Calculated properties

Formula	Case	Method	Remark	Result
a free-standing (111) film of 8 cation layers cut from polar orthorhombic (Pca21) Hf0.5Zr0.5O2	polar axis c, Hf and Zr in alternate planes, in-plane lattice relaxed, with areas as cut, bare	LDA on r2SCAN+rVV10 geometries	not checked against measurements; includes the effect of the field from its faces' net charge	slab energy in excess of the bulk crystal divided by the total area of both surfaces 1.633 J m-2; total energy relative to the bulk m-phase (P21/c) 332.5 meV per cation
free-standing (001) slab of polar orthorhombic (Pca21) ZrO₂ with 6 cation layers	polar axis along c, 1 × (O → 2 F) per face per 27 Å² cell, face polarity as cut	HSE06 on r2SCAN+rVV10 geometries	not checked against measurements; the film left that phase as it relaxed, and what it became depends on the search	slab excess energy over the bulk crystal and isolated HF and H₂O at 0 K, divided by the combined area of both faces -0.304 J m-2; formation energy relative to bulk monoclinic P21/c and gas-phase HF and H₂O at 0 K -21.7 meV per cation; vacuum level offset ΔE_vac (positive polar face minus negative polar face) 0.00 eV
a free-standing (011) film of 8 cation layers cut from polar orthorhombic (Pca21) HfO2	polar axis c, 1×2 cell, with 3 × (OH⁻ added on the positive face and H⁺ added on the negative face) per 74 Å² cell	LDA on r2SCAN+rVV10 geometries	not checked against measurements; includes the effect of the field from its faces' net charge; it may have no barrier to the lower form; only metastable	slab energy in excess of the bulk crystal and free H₂O at 0 K, divided by the total area of both surfaces 1.203 J m-2; relative energy (references: bulk monoclinic P21/c and free H₂O, 0 K) 397.1 meV per cation
free-standing (10-11) film of 2 cation layers cut from hexagonal (P-3m1) La2O3	indices based on a 3.9 × 3.9 × 6.1 Å unit cell, bare surfaces	HSE06 on r2SCAN+rVV10 geometries	not checked against measurements; the film left that phase as it relaxed, and what it became depends on the search	slab energy in excess of the bulk crystal divided by the total area of both surfaces 0.645 J m-2; energy relative to the bulk hexagonal (P-3m1) phase 551.0 meV per cation; absolute vacuum-level difference between the two surfaces 0.00 eV
unsupported (100) slab of rutile GeO₂ (space group P42/mnm) containing 2 cation layers	zero adsorbate coverage	LDA on r2SCAN+rVV10 geometries	not checked against measurements; the film left that phase as it relaxed, and what it became depends on the search	slab energy in excess of the bulk crystal divided by the total area of both surfaces 0.989 J m-2; relative energy with respect to the bulk rutile phase (P42/mnm) 781.7 meV per cation; absolute vacuum-level difference between the two surfaces 0.00 eV